Computed values

Nb$_3$CrAl$_2$C$_2$ (P3m1, No. 156), neutral C monovacancy (next to 6 Nb), 32-atom cell, from the pure elements / hybrid DFT (HSE06) (remark: doubtful: it includes the strain energy of another functional's geometry) / formation energy 2.46 eV
In$_7$GaSe$_7$S (Pm, No. 6), neutral In monovacancy (site 2 of 7), 32-atom cell, from the pure elements / PBEsol+D3(BJ) (remark: doubtful: it includes the strain energy of another functional's geometry) / formation energy 2.67 eV